DFT results

orthorhombic KHg2InSe4 in I222, No. 23 was studied in DFT (PBEsol), where its effective mass of electrons equals 0.26 m₀.
Within DD-PBE0, monoclinic SnPtS3Se in Cm, No. 8 (+3% uniaxial strain along [001]) is found to have a theoretical smallest valence-to-conduction band gap at the same k-point of 1.565 eV.